First-principles data

crystal  symmetry  system  theory  defect formation energy [eV]
tetragonal Pd6NiAg  P4/mmm  neutral V_Pd center (next to 4 Ag and 8 Pd), relative to the pure elements, supercell of 32 atoms  SevenNet-0 (machine-learned potential)  0.8